Computed values

amorphous SiO2 with a surface OH density of 4.1 nm⁻², band of the bend of OH bonded to Si (mixed with the Si-O stretch of OH bonded to Si; the lower in wavenumber of 2 such; one mode per cell) at the reacting site after the step O-H* + O-Hf(OH)3* → (O)2Hf(OH)2* + H2O (earlier: HfCl4 binds at O-H and loses Cl as HCl, then H2O replaces the grafted group's Cl with OH, releasing HCl (three times)), 1.5 nm² supercell
functional: DFT (PBEsol)
remark: such values missed their lab check in r2SCAN+rVV10; one small patch, and a learned potential made the glass; the product may have lower forms
harmonic wavenumber: 951 cm-1